When V₂Pd₄Au₃ [Immm, orthorhombic] is calculated with r²SCAN, the bulk modulus B is 165 GPa. We ran r²SCAN on lanthanum dihydride (LaH₂) [Pnma, orthorhombic] and found that its magnetic moment is 0.00 Bohr magnetons per atom. When Cs₁₂Pb₁₂B₁₂Se₃₇ [P1, triclinic] is calculated with HSE, the theoretical minimum vertical gap between the valence and conduction bands is 2.72 eV and the theoretical band gap in the presence of spin-orbit coupling is 2.38 eV. When Mo₉Ge [C2/m, monoclinic] is calculated with GGA-PBEsol, the V/N is 15.2 Å^3/atom. When NdVAsO [P4/nmm, tetragonal] is calculated with r²SCAN (remark: 4f moments left out), the magnetic moment is 0.00 Bohr magnetons per atom. When TiIn2Ge [P21/c] is calculated with r²SCAN, the enthalpy of formation is -0.28 eV/atom. We ran r²SCAN on SrMoC [P-3m1, trigonal] and found that its theoretical band gap is 0.00 eV. When Fe₃Cu₅ [C2/m, monoclinic] is calculated with r²SCAN, the largest local moment is 2.84 Bohr magnetons and the magnitude of the spin polarization at the Fermi level is 35 %. When NaF3 [R-3m] is calculated with r²SCAN, the ρ is 2.18 g/cc, the decomposition energy (negative if stable) is 39 meV per atom and the cohesive energy is 2.39 eV/atom. We ran HSE on Hg2W9O27 [P-62m] and found that its theoretical band gap is 0.00 eV. When a (0001)-oriented surface of AcCoNi₂ [R-3m, rhombohedral] is calculated with GGA-PBEsol, the E_vac − EF is 2.18 eV. We ran r2SCAN+DMFT at 600 K on Sr2IrO5 [P21/c] (double counting: following, kelvin: 600) and found that its percentage of magnetic-ion-derived states at the poorer edge of the DMFT gap Eg, reported as 0 if Eg is zero or set by a wide band is 0.00 %. We ran r2SCAN+rVV10 on WO3(N2O4) [P-421m] and found that its magnetic moment is 0.00 Bohr magnetons per atom. When Na₄ZnNiO₃ [P4/mmm, tetragonal] is calculated with r²SCAN (remark: the magnetic order is undecided), the largest local moment is 1.30 Bohr magnetons, the magnetisation μ0M is 0.00 T, the magnitude of the spin polarization at the Fermi level is 0.00 % and the energy of the lowest non-ferromagnetic order relative to the ferromagnetic state is -0.9 meV per magnetic atom. When SrLuAgTe₃ [P2₁/m, monoclinic] is calculated with r2SCAN+rVV10, the V/N is 30.5 Å^3/atom. When Ag(BF₄)F [P4/n, tetragonal] is calculated with r²SCAN, the enthalpy of formation is -2.33 eV/atom.